Calculations on the (100) surface plane of BeCdSe$_{2}$ [Pna2$_{1}$] (13.5 Å film) with DFT (r2SCAN) yield a CBM depth below vacuum of 3.68 eV.
With DFT-PBEsol, we obtain for the (10-11) surface plane of Mg$_{4}$Au$_{2}$In [R-3m] (4.0 Å film) (remark: doubtful) an average DOS within approximately ±0.2 eV of the Fermi level of 0.464 states/eV per atom.
With DFT (r2SCAN), we obtain for Co substituting for Al (6-fold site) in Nb6Al7 [R-3m] (1 in 28) a lattice parameter along the a axis of 5.163 Å, a c of 27.26 Å, a doped-site bond distance d$_{avg}$, averaged over the 6 nearest neighbours of 2.441 Å and an atomic volume change ΔΩ/Ω$_{0}$ of -0.781 %.
Calculations on HMnNiO$_{3}$ [Cmc2$_{1}$] with DFT (r2SCAN) yield a largest atomic spin magnetic moment of 3.375 μ_B.
Calculations on LaPd [P21/m] with DFT (r2SCAN) yield a B$_{0}$ of 70 GPa.
Calculations on Sn$_{2}$PtS$_{6}$ [C2/m] with rev-vdW-DF2 yield a directionally averaged hole effective mass (harmonic mean) of 0.528 m0.
With DFT-PBEsol, we obtain for P at the As position (P$_\text{As}$) in BaMgAsF [P4/nmm] (1 in 8) an energy of substitution of 0.02 eV.
With DFT (r2SCAN), we obtain for the (100) surface plane of SrCuMnGe$_{2}$ [I-4m2] (6.3 Å film) a magnetic moment of 0.73 μB/atom.
With r2SCAN+D3(BJ), we obtain for CaSb$_{2}$F$_{12}$ [P-1] a m$_{e}$* of 0.87 m0.
Calculations on the (100) surface plane of CoNi$_{3}$Cu$_{2}$ [Pmn2$_{1}$] (4.9 Å film) with EAM (force field) yield a specific surface energy of 1.94 J/m2.
With hybrid DFT (HSE06), we obtain for W at the Nb position (W$_\text{Nb}$) (next to 3 C and 3 N) in Zr$_{3}$Nb$_{2}$CN$_{4}$ [Cm] (1 in 6) an average DOS within approximately ±0.4 eV of the Fermi level of 0.264 states/eV per atom.
Calculations on the (100) surface plane of VHfTaC$_{3}$ [I4mm] (4.7 Å film) with hybrid DFT (HSE06) (remark: doubtful: it includes the strain energy of another functional's geometry) yield a specific surface energy of 3.45 J/m2.
With hybrid DFT (HSE06), we obtain for the (110) surface plane of KO [Cmce] (4.8 Å film) a specific surface energy of 0.33 J/m2.
Calculations on Pd at the Pt position (Pd$_\text{Pt}$) (site 1 of 3) in Pt$_{5}$Ni$_{3}$Cu$_{8}$ [C2/m] (1 in 15) with DFT-PBEsol yield an average DOS within approximately ±0.4 eV of the Fermi level of 0.789 states/eV per atom.
With MACE-MPA-0 (machine-learned potential), we obtain for PtNiCu$_{3}$ [Imm2] a VRH shear modulus G of 59.11 GPa, an isotropic Young's modulus in the Voigt–Reuss–Hill (VRH) scheme of 158.1 GPa, a Hill-averaged Poisson ratio of 0.338, an isotropic aggregate V$_{P}$ of 4.534 km s⁻¹, a v$_{t}$ (polycrystal) of 2.244 km s⁻¹ and a Debye temperature from elastic wave velocities of 322.5 K.
With DFT (r2SCAN), we obtain for neutral Se on the C site (Se$_\text{C}$) in a sheet of Ta$_{3}$CSe$_{3}$ (28-atom cell) a thickness between the outermost atoms of 6.153 Å, an avg. 1NN radial relaxation around the defect (+ outward, − inward) of 0.297 Å and a max. displacement of host atoms of 0.389 Å.
Calculations on the (010) surface plane of ordered AlAs$_{0.6}$Sb$_{0.4}$ [Imm2] (10.4 Å film) with PBEsol+D3 yield an ionisation energy of 5.11 eV.
With hybrid DFT (HSE06), we obtain for Mg$_{2}$Y$_{4}$MnCrB$_{2}$ [I4/mmm] a volume per atom of 22.5 Å³ per atom.
Calculations on the (100) surface plane of Ti$_{4}$Nb$_{2}$CN$_{5}$ [C2/m] (13.6 Å film) with HSEsol yield an average DOS within approximately ±0.2 eV of the Fermi level of 0.326 states/eV per atom.
With DFT-PBEsol, we obtain for the (010) surface of Fe2Pt2Pd5 [C2/m] (5.7 Å film) a vacuum work function of 5.01 eV.
Calculations on the (10-11) surface plane of Mn$_{3}$Sb$_{2}$ [R-3m] (13.4 Å film) with DFT (r2SCAN) yield an average DOS within approximately ±0.2 eV of the Fermi level of 0.520 states/eV per atom, a spin polarisation of the electronic states near the Fermi level of -22.06 % and a largest atomic spin magnetic moment of 4.189 μ_B.
Calculations on Au at the Cd position (Au$_\text{Cd}$) (site 1 of 3) in ordered Cd$_{0.75}$Hg$_{0.25}$Se [Pm] (1 in 12) with TASK (remark: doubtful) yield a total magnetic moment per cell of 0.246 μ_B and a largest atomic spin magnetic moment of 0.064 μ_B.
Calculations on a (001) film of HfCrP (about 8 Å thick) with DFT (LDA) yield a vacuum work function of 4.28 eV.
Calculations on the neutral Zn vacancy (V$_\text{Zn}$) in Sc$_{3}$Zn$_{2}$Ga [P-3m1] (36-atom cell, from the pure elements) with hybrid DFT (HSE06) (remark: doubtful: it includes the strain energy of another functional's geometry) yield an E$_{f}$ of 1.60 eV.
With DFT (LDA), we obtain for Te at the S position (Te$_\text{S}$) (site 1 of 2) in 4H-ZnS (1 in 16) an energy of substitution of 1.62 eV.
With SCAN+rVV10, we obtain for CsKNa$_{10}$As$_{4}$ [C2/m] (remark: doubtful: it includes the strain energy of another functional's geometry) an energy relative to the composition-weighted average of CsNa$_{5}$As$_{2}$ and KNa$_{5}$As$_{2}$ in their Immm forms of 3.140 meV atom⁻¹.
With HISS, we obtain for the (010) surface plane of TiVO$_{4}$ [P2$_{1}$/m] (5.5 Å film) (remark: doubtful) an ionisation energy of 7.43 eV.
Calculations on Zn3AlGa4 [R-3m] with DFT-PBEsol yield a formation energy from the elements of 0.05 eV/atom.
Calculations on the neutral Al vacancy (V$_\text{Al}$) (next to 6 Al and 8 Co) in IrCo$_{4}$Al$_{5}$ [Cmmm] (40-atom cell, from the pure elements) with DFT-PBEsol yield an E$_{f}$ of 3.37 eV.
Calculations on Sr at the Ca position (Sr$_\text{Ca}$) in Ca$_{2}$MgPd$_{4}$Sb$_{3}$ [P-4m2] (1 in 8) with SG4 yield an average DOS within approximately ±0.4 eV of the Fermi level of 0.471 states/eV per atom.
Calculations on neutral Al on the As site (Al$_\text{As}$) (site 2 of 2) in Al$_{7}$As$_{4}$Sb$_{3}$ [Imm2] (28-atom cell, from the pure elements) with DFT (r2SCAN) (remark: doubtful) yield an E$_{f}$ of 3.73 eV.
With DFT (r2SCAN), we obtain for Re at the Cu position (Re$_\text{Cu}$) (site 1 of 2) in famatinite Cu$_{3}$SbS$_{4}$ (1 in 12) a lattice parameter along the a axis of 5.499 Å, a c of 10.53 Å, a doped-site bond distance d$_{avg}$, averaged over the 4 nearest neighbours of 2.208 Å and an atomic volume change ΔΩ/Ω$_{0}$ of 2.813 %.